DFT results

| formula | system | method | remark | harmonic wavenumber [cm-1] |
|---|---|---|---|---|
| α-cristobalite SiO2(101) with a single-silanol density of 4.9 nm⁻² | band of the skeletal bend at C bonded to three C and N (mixed with the skeletal bend at Mo bonded to three N and O; rock of CH3 bonded to C; one mode per cell) at the reacting site after the step O-H* + Mo(NtBu)2(NMe2)2 → O-Mo(NtBu)2(NMe2)* + HNMe2, in-plane cell area of 1.6 nm² | PBEsol | such values missed their lab check in r2SCAN+rVV10; the product may have lower forms | 448 |